DFT results

Si0.8Al0.2O1.9/WS2 monolayer interface | DFT-r2SCAN (remark: a learned potential made the glass; this method failed its lab check) | mass density of the insulator: 2.261 g cm⁻³ | ion-clamped dielectric constant of the insulator: 2.173